{"formula": "α-cristobalite SiO2(101) surface with 4.9 single silanol groups per nm²", "case": "band of the O-H stretch of weakly hydrogen-bonded OH bonded to Si (3 modes per cell) at the reacting site after the step O-SiMe3* + SiCl4 → O-SiCl3* + SiMe3Cl (earlier: SiMe3(NMe2) binds at O-H and loses NMe2 as HNMe2), 1.6 nm² per periodic cell", "xc": "r2SCAN+rVV10", "remark": "the product may have lower forms", "mean length of the stretching bonds [Å]": 0.964, "Cartesian force constant between the bond's two atoms (along the bond) [eV/Å²]": 48.8, "hydrogen-bond length from H to Cl or O [Å]": 2.44}